Simulation summary

P4mm KNbO$_{3}$(001) ferroelectric capacitor with NbO$_{2}$-terminated SrNbO$_{3}$(001) top and bottom electrodes in short circuit, 17 cation planes thick, ending in KO, cubic perovskite SrNbO3 strained to fit the film, abrupt single-domain model, polarity named as it started by r2SCAN+rVV10 (remark: not checked against measurements; the film lost most of its polarization as it relaxed) => mid-film strain along the film normal, referenced to bulk with identical in-plane lattice constants -0.9 %
MFM capacitor at 0 V (ferroelectric: tetragonal P4mm BaTiO$_{3}$ (001), both electrodes: Pt (001)), 25 cation planes thick, ending in TiO2, fcc Pt strained to fit the film, abrupt single-domain model by r2SCAN+rVV10 (remark: not checked against measurements) => mid-film strain along the film normal, referenced to bulk with identical in-plane lattice constants -0.5 %, mean bulk cation–anion polar displacement along the out-of-plane direction 0.14 Å
MFM capacitor at 0 V (ferroelectric: tetragonal P4mm BaTiO$_{3}$ (001), both electrodes: Rh (001)), 17 cation planes thick, ending in TiO2, fcc Rh strained to fit the film, abrupt single-domain model by r2SCAN+rVV10 (remark: not checked against measurements) => mid-film strain along the film normal, referenced to bulk with identical in-plane lattice constants -0.7 %, mean bulk cation–anion polar displacement along the out-of-plane direction 0.14 Å
MFM capacitor at 0 V (ferroelectric: tetragonal P4mm PbTiO$_{3}$ (001), both electrodes: Pt (001)), 17 cation planes thick, ending in PbO, fcc Pt strained to fit the film, abrupt single-domain model, with La in place of all the outermost cations at its top interface, polarized toward the top interface by r2SCAN+rVV10 (remark: not checked against measurements) => mid-film strain along the film normal, referenced to bulk with identical in-plane lattice constants -3.3 %, mean bulk cation–anion polar displacement along the out-of-plane direction 0.41 Å